We ran optB88-vdW//rev-vdW-DF2 on CH$_3$CH$_2$I* → CH$_3$CHI* + H* on Rh(111) precovered with 3.0 PF$_3$/nm² (slab area 1.01 × 10⁻¹⁴ cm² per cell) (remark: the same calculation in rev-vdW-DF2 missed its lab check on clean surfaces' barriers; the barrier may be too high, as the path starts above the reactants' lowest state; any barrier to entering the layer is left out; only an estimate, as no saddle converged; a reactant or product has no intact minimum; further bonds break past the saddle) and found that its saddle-point energy with respect to the gaseous reactant is -0.54 eV.
When (CH$_3$)$_3$CNH$_2$* dissociation to CH$_3$C(CH$_2$)(CH$_3$)NH$_2$* + H* on Br/Mo(110) with 5.3 Br atoms/nm² (slab area 1.12 × 10⁻¹⁴ cm² per cell) is calculated with optB88-vdW//rev-vdW-DF2 (remark: the same calculation in rev-vdW-DF2 missed its lab check on clean surfaces' barriers; the layer rearranges into a higher form than its reference, and a lower one may exist; any barrier to entering the layer is left out), the saddle-point energy with respect to the gaseous reactant is -0.13 eV.
We ran r2SCAN+rVV10//rev-vdW-DF2 on the reaction Ru(cymene)(chd)* → Ru(chd)* + cymene* on Ru(0001) precovered with 5.0 O per nm² (1.59 nm² cell, chd: 1,3-cyclohexadiene, cymene: p-cymene) (remark: the same calculation in rev-vdW-DF2 missed its lab check on clean surfaces' barriers; any barrier to entering the layer is left out; DFT didn't follow the whole path) and found that its saddle-point energy with respect to the gaseous reactant is -1.05 eV.
When the reaction Ir(C2H4)2(Cp)* → Ir(C2H4)(Cp)* + C2H4* on Ir(211) is calculated with optB88-vdW//rev-vdW-DF2 (remark: the same calculation in rev-vdW-DF2 missed its lab check; it probably has a faster way to split; only an estimate, as no saddle converged; further bonds break past the saddle), the saddle-point energy with respect to the gaseous reactant is -4.41 eV.